DFT results

## ordered CdI1.5Cl1.5 (space group C2), under biaxial strain of +3% in the (001) plane, other dimensions fixed
DFT-PBEsol results
energy relative to the unstrained structure: 1.970 meV/atom
⟨σ∥⟩ (tension positive): 0.219 GPa

## SiC (space group Imm2), -0.8% (100) biaxial strain
PET-OMat-S (machine-learned potential) results
energy relative to the unstrained structure: 2.348 meV/atom
⟨σ∥⟩ (tension positive): -4.207 GPa

## InTe (space group R-3m), -1.6% biaxial strain in the (0001) plane
PET-OMAD-S+D3(BJ) (machine-learned potential) results
energy relative to the unstrained structure: 3.446 meV/atom
⟨σ∥⟩ (tension positive): -1.066 GPa

## IrAsTe (space group Pmn21), +2% biaxial strain in the (100) plane, other dimensions held
SCAN+rVV10 results
energy relative to the unstrained structure: 17.71 meV/atom
⟨σ∥⟩ (tension positive): 6.783 GPa

## cubic ZrN, +1.5% (111) biaxial strain
PET-OMat-S (machine-learned potential) results
energy relative to the unstrained structure: 6.344 meV/atom
⟨σ∥⟩ (tension positive): 5.636 GPa

## GeSiC2 (space group R3m), +1.2% shear strain between [1-100] and [0001]
GFN1-xTB (tight binding) results
energy relative to the unstrained structure: 0.477 meV/atom
σ_shear: 1.039 GPa

## SrCa2As2 (space group P-3m1), +2.4% biaxial strain in the (0001) plane, other dimensions held
r²SCAN+D3(BJ)-ATM results
energy relative to the unstrained structure: 11.29 meV/atom
⟨σ∥⟩ (tension positive): 2.381 GPa

## ordered PbSnSe0.5Te1.5 (space group R3m), +1% (0001) biaxial strain
MACE-MPA-0 (machine-learned potential) results
energy relative to the unstrained structure: 1.059 meV/atom
⟨σ∥⟩ (tension positive): 0.516 GPa

## Al2BP3 (space group P3m1), +1% strain applied along the [0001] axis
WC results
energy relative to the unstrained structure: 1.145 meV/atom
uniaxial stress (+ tensile, − compressive): 2.096 GPa

## Ga2CS (space group I-42d), -2.4% (100) biaxial strain
DFT-PBEsol results
energy relative to the unstrained structure: 10.72 meV/atom
⟨σ∥⟩ (tension positive): -4.712 GPa

## Ga3PSb2 (space group P3m1), shear strain of +1.5% between the [0001] and [11-20] directions
PET-OMat-S (machine-learned potential) results
energy relative to the unstrained structure: 0.456 meV/atom
σ_shear: 0.382 GPa

## GeBi2Te4 (space group R-3m), -3.6% strain applied along the [1-100] axis
rVV10 results
energy relative to the unstrained structure: 7.170 meV/atom
uniaxial stress (+ tensile, − compressive): -1.854 GPa

## HfTe (space group I41md), shear strain of +4.5% between the [110] and [001] directions
TM results
energy relative to the unstrained structure: 7.621 meV/atom
σ_shear: 2.478 GPa

## Ag2CdGeS4 (space group I-42m), +1% strain applied along the [100] axis
DFT-PBEsol results
energy relative to the unstrained structure: 0.209 meV/atom
uniaxial stress (+ tensile, − compressive): 0.304 GPa

## rock-salt TaC (space group Fm-3m), -1.6% biaxial strain in the (110) plane
HSE03+SOC results
remark: doubtful
energy relative to the unstrained structure: 12.98 meV/atom

## Rb2Li2ThO4 (space group C2/m), +2.25% biaxial strain in the (010) plane
MACE-MPA-0 (machine-learned potential) results
energy relative to the unstrained structure: 5.720 meV/atom
⟨σ∥⟩ (tension positive): 2.278 GPa

## chalcopyrite CuAlTe2, under biaxial strain of -2.4% in the (001) plane, other dimensions fixed
DFT-PBEsol results
energy relative to the unstrained structure: 12.97 meV/atom
⟨σ∥⟩ (tension positive): -3.409 GPa

## Si7C (space group Pmm2), -2.4% strain applied along the [100] axis
MEAM (force field) results
energy relative to the unstrained structure: 5.184 meV/atom
uniaxial stress (+ tensile, − compressive): -3.889 GPa

## zinc-blende CdSe (space group F-43m), +2% (110) biaxial strain
PET-MAD-S 1.6 (machine-learned potential) results
energy relative to the unstrained structure: 5.199 meV/atom
⟨σ∥⟩ (tension positive): 1.471 GPa

## Sc2ZnGeO6 (space group R3), shear strain of +1.8% between the [11-20] and [1-100] directions
DFT-PBEsol results
energy relative to the unstrained structure: 0.769 meV/atom
σ_shear: 1.274 GPa

## ordered CdSnAs0.5Sb1.5 (space group C2), +3% strain applied along the [100] axis
DFT-PBEsol results
energy relative to the unstrained structure: 3.892 meV/atom
uniaxial stress (+ tensile, − compressive): 1.312 GPa

## wurtzite InN (space group P63mc), -1.6% strain applied along the [11-20] axis
AM05 results
energy relative to the unstrained structure: 1.881 meV/atom
uniaxial stress (+ tensile, − compressive): -2.424 GPa

## ordered BaSe0.25Te0.75 (space group Cmmm), -0.8% (001) biaxial strain
DFT-r2SCAN results
energy relative to the unstrained structure: 1.057 meV/atom
⟨σ∥⟩ (tension positive): -0.507 GPa

## NaSr2AcTe2Se2 (space group P2/m), +1% strain applied along the [010] axis
DFT-PBEsol results
energy relative to the unstrained structure: 0.579 meV/atom
uniaxial stress (+ tensile, − compressive): 0.569 GPa

## ScRhPt2 (space group P4/mmm), +2% strain applied along the [100] axis
PET-OMat-S (machine-learned potential) results
energy relative to the unstrained structure: 3.377 meV/atom
uniaxial stress (+ tensile, − compressive): 3.486 GPa

## hexagonal diamond Si, +1% strain along the [0001] axis, no transverse cell relaxation
DFT (LDA) results
energy relative to the unstrained structure: 1.316 meV/atom
uniaxial stress (+ tensile, − compressive): 2.133 GPa

## ordered Sn0.125Si0.875 (space group R3), +3% (0001) biaxial strain
DFT (LDA) results
energy relative to the unstrained structure: 16.04 meV/atom
⟨σ∥⟩ (tension positive): 4.412 GPa

## InGaZnO4 (space group R3m), under biaxial strain of -3% in the (0001) plane, other dimensions fixed
DFT-PBEsol results
energy relative to the unstrained structure: 30.55 meV/atom
⟨σ∥⟩ (tension positive): -14.00 GPa

## AlB2N3 (space group P3m1), -1% (11-20) biaxial strain
DFT-r2SCAN results
energy relative to the unstrained structure: 3.642 meV/atom
⟨σ∥⟩ (tension positive): -7.574 GPa

## β-Sn (space group I41/amd), -2% biaxial strain in the (110) plane
GFN1-xTB (tight binding) results
energy relative to the unstrained structure: 11.10 meV/atom
⟨σ∥⟩ (tension positive): -3.682 GPa

## MgHg2ZnSe4 (space group R3m), +0.8% uniaxial strain along [0001]
DFT-PBEsol results
energy relative to the unstrained structure: 0.331 meV/atom
uniaxial stress (+ tensile, − compressive): 0.503 GPa

## rhombohedral LaFeO3 (space group R-3c), -1.2% biaxial strain in the (0001) plane
DFT-PBEsol results
remark: doubtful
energy relative to the unstrained structure: 2.839 meV/atom
⟨σ∥⟩ (tension positive): -3.377 GPa